Na₂TiCrTe₄ [P2/m] by DFT (PBEsol) -> compression modulus 39 GPa
Al4PAs2Sb [P-4m2] by r2SCAN meta-GGA -> mass density 3.584 g/cc, average nearest-neighbor distance ⟨d_NN⟩ 2.468 Å, lattice parameter a 4.069 Å, unit-cell edge length c 11.49 Å, average Al-site bond length (4 nearest neighbors) 2.492 Å
NiTe [R3̄m], +2% uniaxial deformation along [11̄00], cell otherwise fixed by HSE12s+SOC -> computed energy band gap 0.00 eV
Sc2HfMn [P4/mmm] by MACE-MPA-0 (machine-learned potential) -> formation energy 0.11 eV per atom